rSCAN gives D022 TaPt3 a density of states within about 0.2 eV of the Fermi level of 0.356 states/eV per atom and a mean Fermi velocity of 5.651 10⁵ m/s. TPSS predicts that ZrMo2SiC4 (#156) (-0.5% equibiaxial strain in (10-10)) has a density of states within about 0.2 eV of the Fermi level of 0.338 states/eV per atom. DFT (LDA) gives WCu2Ni (#47) a density of states within about 0.2 eV of the Fermi level of 0.661 states/eV per atom. DFT-HSE06 predicts that Ni3In (#139) has a density of states within about 0.2 eV of the Fermi level of 0.477 states/eV per atom, a mean Fermi velocity of 4.907 10⁵ m/s, a shear modulus (Hill average) of 53.21 GPa, a Young's modulus (Hill average) of 144.2 GPa, an elastic constant C11 of 228.3 GPa and an elastic constant C12 of 111.0 GPa. HISS gives TaZnGaAl (#119) a density of states within about 0.2 eV of the Fermi level of 0.230 states/eV per atom, a mean Fermi velocity of 7.935 10⁵ m/s, a shear modulus (Hill average) of 97.67 GPa, a Young's modulus (Hill average) of 238.1 GPa, an elastic constant C11 of 237.5 GPa and an elastic constant C12 of 137.6 GPa. r2SCAN+rVV10 predicts that CoCu5 (#65) has a density of states within about 0.2 eV of the Fermi level of 0.338 states/eV per atom, a spin polarisation near the Fermi level of -19.19 % and a largest spin moment on one atom of 1.828 μB. DFT-HSE06 predicts that GeV2C2Sn (#156) has a density of states within about 0.2 eV of the Fermi level of 0.173 states/eV per atom, a spin polarisation near the Fermi level of 38.67 % and a largest spin moment on one atom of 1.759 μB. DFT-PBEsol gives IrCu (I41/amd) (on the lattice of IrRh) a density of states within about 0.2 eV of the Fermi level of 1.049 states/eV per atom, a mean Fermi velocity of 2.744 10⁵ m/s, a Drude plasma energy (mean over directions) of 4.460 eV, a Drude plasma energy (in the basal plane) of 4.710 eV, a Drude plasma energy (along c) of 3.910 eV and a resistivity times mean free path, ρλ (mean over directions) of 9.212 10⁻¹⁶ Ω m². DFT (LDA) predicts that Hf2GaN (#194) has a density of states within about 0.2 eV of the Fermi level of 0.303 states/eV per atom. AM05 predicts that AuAg4In (#156) (remark: doubtful) has a density of states within about 0.2 eV of the Fermi level of 0.263 states/eV per atom. vdW-DF2 gives BaIr2O6 (#162) a density of states within about 0.2 eV of the Fermi level of 0.606 states/eV per atom. PBEsol+SOC predicts that Lu3YO (Pm-3m) (at 0.5 GPa) has a density of states within about 0.2 eV of the Fermi level of 1.138 states/eV per atom. AM05 gives LaAgN (P4/nmm) a density of states within about 0.2 eV of the Fermi level of 0.217 states/eV per atom. DFT-HSE06 predicts that inverse Heusler Fe2CoGa has a density of states within about 0.2 eV of the Fermi level of 0.438 states/eV per atom, a spin polarisation near the Fermi level of -48.23 % and a largest spin moment on one atom of 3.107 μB. DFT-HSE06 gives VMnGa (#107) a density of states within about 0.2 eV of the Fermi level of 0.557 states/eV per atom, a mean Fermi velocity of 4.219 10⁵ m/s, a shear modulus (Hill average) of 115.2 GPa, a Young's modulus (Hill average) of 290.1 GPa, an elastic constant C11 of 354.0 GPa and an elastic constant C12 of 144.1 GPa. r2SCAN+SOC gives Au3In (#59) (at 9 GPa) a density of states within about 0.2 eV of the Fermi level of 0.281 states/eV per atom. SCAN gives TiPdAu (#107) (-0.5% equibiaxial strain in (110)) a density of states within about 0.2 eV of the Fermi level of 0.421 states/eV per atom, a mean Fermi velocity of 4.314 10⁵ m/s, an energy relative to the unstrained cell of 0.917 meV/atom and a mean in-plane stress, positive in tension of -2.050 GPa. DFT-PBEsol predicts that AgCu8 (I4/mmm) (+0.8% biaxial strain in the (001) plane) (remark: doubtful: the k-mesh, or the interpolation on it, may be too coarse) has a density of states within about 0.2 eV of the Fermi level of 0.301 states/eV per atom. DFT-PBEsol predicts that Cu3Au2Sn (#12) (-2% equibiaxial strain in (010)) has a density of states within about 0.2 eV of the Fermi level of 0.310 states/eV per atom, an energy relative to the unstrained cell of 1.999 meV/atom and a mean in-plane stress, positive in tension of -0.947 GPa. DFT-PBEsol predicts that FeNbVO6 (#1) has a density of states within about 0.2 eV of the Fermi level of 0.429 states/eV per atom, a spin polarisation near the Fermi level of -99.95 % and a largest spin moment on one atom of 3.359 μB. DFT-r2SCAN gives In4NAs2Bi (R3m) a density of states within about 0.2 eV of the Fermi level of 0.142 states/eV per atom. MN15-L predicts that NiIr3 (#221) (remark: doubtful) has a density of states within about 0.2 eV of the Fermi level of 0.815 states/eV per atom. DFT-HSE06 predicts that HfV2 (#139) has a density of states within about 0.2 eV of the Fermi level of 0.707 states/eV per atom and a mean Fermi velocity of 3.323 10⁵ m/s. DFT-PBEsol predicts that Ta2VCN2 (#6) has a density of states within about 0.2 eV of the Fermi level of 0.284 states/eV per atom, a shear modulus (Hill average) of 160.0 GPa, a Young's modulus (Hill average) of 406.1 GPa, a Drude plasma energy (mean over directions) of 3.568 eV, a resistivity times mean free path, ρλ (mean over directions) of 17.75 10⁻¹⁶ Ω m² and a Poisson's ratio (Hill average) of 0.269.